{"formula": "Rb2HfBrCl5", "sg": "I4mm", "xc": "r2SCAN+rVV10", "average Bader volume of Rb [Å3]": 27.9, "average Bader volume of Hf [Å3]": 11.4, "average Bader volume of Br [Å3]": 35.4, "average Bader volume of Cl [Å3]": 31.5}
{"formula": "ZrRhSn", "sg": "P-62c", "xc": "r²SCAN", "average Bader volume of Zr [Å3]": 14.5, "average Bader volume of Rh [Å3]": 21.6, "average Bader volume of Sn [Å3]": 20.8}
{"formula": "Y2Pd4ZnGe3", "sg": "P-4m2", "xc": "r²SCAN", "average Bader volume of Y [Å3]": 16.0, "average Bader volume of Pd [Å3]": 20.5, "average Bader volume of Zn [Å3]": 14.2, "average Bader volume of Ge [Å3]": 17.8}
{"formula": "BiNiO3", "sg": "P21/m", "xc": "r2SCAN+U", "average Bader volume of Bi [Å3]": 14.8, "average Bader volume of Ni [Å3]": 8.5, "average Bader volume of O [Å3]": 11.5}